First-principles data

Q: What does WC give for the (1 0 0) face of tetragonal SrMgIn3 [I-4m2] (film thickness 7.0 Å)?
A: The surface energy is 0.8 J m⁻².

Task: estimate the MACE-MPA-0 (machine-learned potential) result for the (1 1 0) face of orthorhombic NbMo2Pt [Ama2] (film thickness 6.1 Å).
Answer: surface energy 2.5 J m⁻²

Task: estimate the vdW-DF3-opt1 result for the (0 1 0) face of monoclinic HgZn4S2Te3 [Cm] (film thickness 4.1 Å) (remark: doubtful: it includes the strain energy of another functional's geometry).
Answer: surface energy 0.3 J m⁻²

Q: What does r2SCAN+D3(BJ)-ATM give for the (0 1 0) face of monoclinic RbNa4I5 [C2/m] (film thickness 4.6 Å) (remark: doubtful: it includes the strain energy of another functional's geometry)?
A: The surface energy is 0.2 J m⁻².

Task: estimate the r2SCAN+SOC result for the (0 0 1) face of monoclinic PtAgO2 [P2/m] (film thickness 8.4 Å) (remark: doubtful: it includes the strain energy of another functional's geometry).
Answer: surface energy 0.6 J m⁻²

Q: What does r2SCAN+D4 give for the (0 0 1) face of LiGaSi2O6 clinopyroxene [C2/c] (film thickness 5.0 Å)?
A: The surface energy is 1.6 J m⁻².

Task: estimate the vdW-DF3-opt1 result for the (010) surface of NbCo2B2 [Cmc21] (19.0 Å film) (remark: doubtful: it includes the strain energy of another functional's geometry).
Answer: surface energy 3.5 J m⁻²

Task: estimate the HSE12 result for the (0 1 0) face of monoclinic In5As2Sb3 [Cm] (film thickness 4.5 Å) (remark: doubtful: it includes the strain energy of another functional's geometry).
Answer: surface energy 0.4 J m⁻²